Task: estimate the HSE result for a chemically disordered alloy of ZnTixGe1−xO3 (x = 0.875) (space group R-3, rhombohedral).
Answer: energy gap Eg from the VBM to the CB valley at k ≈ (0.3, −0.13, 0.26) 4.99 eV, energy gap Eg from the VBM to the CB valley at k ≈ (0.13, 0.11, 0.35) 5.00 eV and Eg to the CB edge at Γ 5.08 eV

Q: What does HSE give for a chemically disordered alloy of ScNbxTa1−xO4 (x = 0.35) (space group P2/c, monoclinic)?
A: The energy gap Eg from the VBM to the CB valley at k ≈ (0.49, 0.31, 0.03) is 5.68 eV.

Task: estimate the HSE result for a chemically disordered alloy of ScxIn1−xNbO4 (x = 0.35) (space group P2/c, monoclinic).
Answer: energy gap Eg from the VBM to the CB valley at k ≈ (0.04, 0.5, −0.13) 4.94 eV, energy gap Eg from the VBM to the CB valley at k ≈ (0.16, 0, 0.49) 5.00 eV, energy gap Eg from the VBM to the CB valley at k ≈ (0.07, 0, −0.35) 5.08 eV, Eg to the CB edge at Γ 5.10 eV, energy gap Eg from the VBM to the CB valley at k ≈ (0.23, 0, −0.4) 5.11 eV and energy gap Eg from the VBM to the CB valley at k ≈ (0, 0.5, 0.33) 5.14 eV

Task: estimate the HSE result for a chemically disordered alloy of Cu2ZnSiSe2.5S1.5 (space group Pmn2_1, orthorhombic).
Answer: energy gap Eg from the VBM to the CB valley at k ≈ (0, 0, 0.4) 2.35 eV

Q: What does HSE give for a chemically disordered alloy of Sb2S1.5Se1.5 (space group Pnma, orthorhombic)?
A: The Ec(k) − E_VBM at zone-boundary k = (0.5, 0, 0) is 1.83 eV and the energy gap Eg from the VBM to the CB valley at k ≈ (0.04, 0.28, 0.01) is 1.91 eV.

Task: estimate the HSE result for a chemically disordered alloy of SrxCa1−xTa2O6 (x = 0.75) (space group Pnma, orthorhombic).
Answer: energy gap Eg from the VBM to the CB valley at k ≈ (0, 0.25, 0) 5.20 eV

Q: What does HSE give for a chemically disordered alloy of ZnSnxSi1−xP2 (x = 0.875) (space group I-42d, tetragonal)?
A: The energy gap Eg from the VBM to the CB valley at k ≈ (0.07, 0, 1) is 1.95 eV and the Ec(k) − E_VBM at zone-boundary k = (0.5, 0.5, 0) is 1.98 eV.

Task: estimate the HSE result for a chemically disordered alloy of Sr0.7Ba2.3V2O8 (space group R-3m, rhombohedral).
Answer: energy gap Eg from the VBM to the CB valley at k ≈ (0.38, 0, 1.13) 5.44 eV and Eg to the CB edge at Γ 5.63 eV

Q: What does HSE give for a chemically disordered alloy of Bi2Sb2GeTe7 (space group P-3m1, trigonal)?
A: The L-valley energy gap measured from the VBM is 0.93 eV, the energy gap Eg from the VBM to the CB valley at k ≈ (0.34, 0, 0.32) is 0.99 eV and the energy gap Eg from the VBM to the CB valley at k ≈ (0, 0.15, 0.13) is 1.03 eV.

Q: What does HSE give for a chemically disordered alloy of In4.5Ga2.5Te10 (space group R32, rhombohedral)?
A: The energy gap Eg from the VBM to the CB valley at k ≈ (0, 0.6, 0.48) is 1.77 eV and the Eg to the CB edge at Γ is 1.83 eV.

Q: What does HSE give for a random alloy of Ge0.943Pb0.057Te (space group R3m)?
A: The energy gap Eg from the VBM to the CB valley at k ≈ (0.37, 0, 0.44) is 1.04 eV and the Ec(k) − E_VBM at zone-boundary k = (0, 0, 1.5) is 1.07 eV.

Q: What does HSE give for a random alloy of Hf0.633Zr0.367S3 (space group P21/m)?
A: The Eg to the CB edge at Γ is 2.00 eV, the Ec(k) − E_VBM at zone-boundary k = (0.5, 0, 0) is 2.34 eV and the Ec(k) − E_VBM at zone-boundary k = (0.5, 0, −0.5) is 2.44 eV.

Q: What does HSE give for a chemically disordered alloy of ZnxCd1−xTiO3 (x = 0.75) (space group R-3, rhombohedral)?
A: The energy gap Eg from the VBM to the CB valley at k ≈ (0, 0.29, 0.14) is 4.85 eV, the energy gap Eg from the VBM to the CB valley at k ≈ (0.13, 0.11, 0.35) is 4.97 eV, the energy gap Eg from the VBM to the CB valley at k ≈ (0, 0, 0.52) is 5.11 eV and the Eg to the CB edge at Γ is 5.12 eV.

Q: What does HSE give for a chemically disordered alloy of In0.75Ga6.25Te10 (space group R32, rhombohedral)?
A: The energy gap Eg from the VBM to the CB valley at k ≈ (0, 0.6, 0.48) is 1.66 eV and the Eg to the CB edge at Γ is 2.02 eV.

Q: What does HSE give for a chemically disordered alloy of Sn(Se1−xOx)2 (x = 0.076) (space group P-3m1, trigonal)?
A: The Eg to the CB edge at Γ is 1.75 eV.

Task: estimate the HSE result for a random alloy of Bi2O2Te0.625Se0.375 (space group I4/mmm) (remark: The cell didn't keep the structure that is given, since the atoms of one kind of site moved 0.09 Å together, so its values are those of a distorted form).
Answer: Ec(k) − E_VBM at zone-boundary k = (0.5, 0.5, 0) 0.95 eV

Q: What does HSE give for a chemically disordered alloy of Cu2Si0.25Ge0.75Se3 (space group Cc, monoclinic)?
A: The Ec(k) − E_VBM at zone-boundary k = (0, 1, 0) is 0.98 eV.

Q: What does HSE give for a chemically disordered alloy of TixZr1−xS2 (x = 0.744) (space group P-3m1, trigonal)?
A: The energy gap Eg from the VBM to the CB valley at k ≈ (0, 0.35, 0.33) is 1.11 eV.

Q: What does HSE give for a chemically disordered alloy of CuScxGa1−xO2 (x = 0.9) (space group R-3m, rhombohedral)?
A: The Eg to the CB edge at Γ is 3.76 eV.

Task: estimate the HSE result for a chemically disordered alloy of Cu2Cd0.5Zn0.5GeSe4 (space group I-42m, tetragonal).
Answer: Ec(k) − E_VBM at zone-boundary k = (0.5, 0.5, 0) 1.17 eV

Q: What does HSE give for a chemically disordered alloy of MgxZn1−xV2O6 (x = 0.357) (space group C2/m, monoclinic)?
A: The Ec(k) − E_VBM at zone-boundary k = (0.5, 0.5, 0) is 3.96 eV, the energy gap Eg from the VBM to the CB valley at k ≈ (0.47, 0.36, 0.34) is 3.96 eV, the Ec(k) − E_VBM at zone-boundary k = (0, 0, 0.5) is 4.04 eV and the energy gap Eg from the VBM to the CB valley at k ≈ (0.83, 0, −0.24) is 4.27 eV.

Task: estimate the HSE result for a random alloy of Sr1.1Ba1.9V2O8 (space group R-3m).
Answer: energy gap Eg from the VBM to the CB valley at k ≈ (0.38, 0, 1.13) 5.43 eV and Eg to the CB edge at Γ 5.62 eV

Q: What does HSE give for a random alloy of MoS1.485Te0.515 (space group R3m)?
A: The energy gap Eg from the VBM to the CB valley at k ≈ (0.33, 0.33, 0) is 1.50 eV and the energy gap Eg from the VBM to the CB valley at k ≈ (0.34, 0.33, 0.5) is 1.52 eV.

Task: estimate the HSE result for a chemically disordered alloy of Cu3Sb0.625As0.375S4 (space group I-42m, tetragonal).
Answer: Ec(k) − E_VBM at zone-boundary k = (0.5, 0.5, 0.5) 0.80 eV

Task: estimate the HSE result for a chemically disordered alloy of Mo(Se1−xOx)2 (x = 0.0285) (space group R3m, rhombohedral).
Answer: energy gap Eg from the VBM to the CB valley at k ≈ (0.33, 0.33, 0.25) 1.50 eV

Q: What does HSE give for a chemically disordered alloy of HgS1−xTex (x = 0.881) (space group P3_221, trigonal)?
A: The M-point conduction band edge relative to the VBM is 1.21 eV.

Q: What does HSE give for a chemically disordered alloy of As2Te0.333Se2.667 (space group C2/m, monoclinic)?
A: The energy gap Eg from the VBM to the CB valley at k ≈ (0.62, 0, −0.49) is 1.02 eV, the energy gap Eg from the VBM to the CB valley at k ≈ (0.26, 0, −0.47) is 1.04 eV, the energy gap Eg from the VBM to the CB valley at k ≈ (0.03, 0, 0.31) is 1.05 eV and the Ec(k) − E_VBM at zone-boundary k = (1, 0, 0) is 1.21 eV.

Task: estimate the HSE result for a chemically disordered alloy of (GaxY1−x)2Se3 (x = 0.9375) (space group Cc, monoclinic).
Answer: energy gap Eg from the VBM to the CB valley at k ≈ (0.36, 1, −0.37) 2.47 eV

Q: What does HSE give for a chemically disordered alloy of InTaxNb1−xO4 (x = 0.25) (space group P2/c, monoclinic)?
A: The energy gap Eg from the VBM to the CB valley at k ≈ (0.23, 0, −0.4) is 4.95 eV, the Ec(k) − E_VBM at zone-boundary k = (0, 0.5, 0) is 4.96 eV, the energy gap Eg from the VBM to the CB valley at k ≈ (0.04, 0.5, −0.13) is 4.98 eV and the energy gap Eg from the VBM to the CB valley at k ≈ (0.27, 0.5, −0.36) is 5.16 eV.

Task: estimate the HSE result for a chemically disordered alloy of MgGexSi1−xAs2 (x = 0.75) (space group I-42d, tetragonal).
Answer: Ec(k) − E_VBM at zone-boundary k = (0.5, 0.5, 0) 1.92 eV

Q: What does HSE give for a random alloy of PtSe0.229S1.771 (space group P-3m1)?
A: The energy gap Eg from the VBM to the CB valley at k ≈ (0.28, 0.33, 0.05) is 1.29 eV and the energy gap Eg from the VBM to the CB valley at k ≈ (0.11, 0.17, 0.45) is 1.32 eV.

Task: estimate the HSE result for a chemically disordered alloy of Ag0.75Cu2.25PS4 (space group Pmn2_1, orthorhombic).
Answer: energy gap Eg from the VBM to the CB valley at k ≈ (0, 0, 0.4) 2.38 eV